Computed values

Task: estimate the DFT (r2SCAN) result for TmCo₂Ge₂ (space group I4/mmm).
Answer: unscreened plasma energy of free electrons 3.13 eV, least unscreened plasma energy over polarisations 3.03 eV, lowest plasmon 17.40 eV, plasmonic quality −ε1/ε2 at 633 nm 0.01, sunlight absorbed by an opaque piece 47 % and daylight through a 10 nm film 35 %

Q: What does DFT (r2SCAN) give for YMgPtAg (space group F-43m)?
A: The unscreened plasma energy of free electrons is 6.09 eV, the lowest plasmon is 12.14 eV, the plasmonic quality −ε1/ε2 at 633 nm is 1.3, the sunlight absorbed by an opaque piece is 31 %, the daylight through a 10 nm film is 55 % and the mean interband ε2 from 800 to 2500 nm is 27.

Q: What does DFT (r2SCAN) give for Y6Pd2In (space group Immm)?
A: The unscreened plasma energy of free electrons is 1.58 eV, the least unscreened plasma energy over polarisations is 1.43 eV, the lowest plasmon is 12.06 eV, the plasmonic quality −ε1/ε2 at 633 nm is 0.22, the sunlight absorbed by an opaque piece is 43 % and the daylight through a 10 nm film is 30 %.

Task: estimate the DFT (r2SCAN) result for MnCo₃ (space group P-6m2).
Answer: unscreened plasma energy of free electrons 5.81 eV, least unscreened plasma energy over polarisations 5.41 eV, lowest plasmon 9.87 eV, plasmonic quality −ε1/ε2 at 633 nm 0.30, sunlight absorbed by an opaque piece 34 % and daylight through a 10 nm film 18 %

Task: estimate the DFT (r2SCAN) result for LuAlSi (space group Cmcm).
Answer: unscreened plasma energy of free electrons 4.51 eV, least unscreened plasma energy over polarisations 3.39 eV, lowest plasmon 16.36 eV, sunlight absorbed by an opaque piece 44 %, daylight through a 10 nm film 20 % and width of hyperbolic range 0.00 eV

Q: What does DFT (r2SCAN) give for Y₃ZnAl₂ (space group P4/mmm)?
A: The unscreened plasma energy of free electrons is 3.33 eV, the least unscreened plasma energy over polarisations is 2.86 eV, the lowest plasmon is 13.30 eV, the sunlight absorbed by an opaque piece is 44 %, the daylight through a 10 nm film is 17 % and the width of hyperbolic range is 0.00 eV.

Task: estimate the DFT (r2SCAN) result for LaRu₂Ga₂ (space group I4/mmm).
Answer: unscreened plasma energy of free electrons 3.62 eV, least unscreened plasma energy over polarisations 3.30 eV, lowest plasmon 13.66 eV, sunlight absorbed by an opaque piece 45 %, daylight through a 10 nm film 26 % and width of hyperbolic range 0.00 eV

Q: What does DFT (r2SCAN) give for Zr₅SnP₂ (space group I4/mcm)?
A: The unscreened plasma energy of free electrons is 2.37 eV, the lowest plasmon is 17.66 eV, the sunlight absorbed by an opaque piece is 46 %, the daylight through a 10 nm film is 30 %, the width of hyperbolic range is 0.00 eV and the mean interband ε2 from 800 to 2500 nm is 37.